DFT results

PBE predicts that SbB2P3 [P3m1] (on the lattice of GaB2P3) has an average nearest-neighbor distance ⟨dNN⟩ of 2.003 Å and a mean distance d_avg of the 4 nearest atoms from the Sb site of 2.513 Å.
PBEsol predicts that AlBN2 [P-4m2] has an electron effective mass of 0.42 m₀.